Simulation summary

Crystal	Case	Theory	Remark	First-neighbour distance of the Sr atom [Å]
interstitial Sr in amorphous SiO2	charge 0 e, most stable site in each amorphous cell, cell-averaged	r2SCAN	this method missed its lab check; a learned potential made the glass	2.22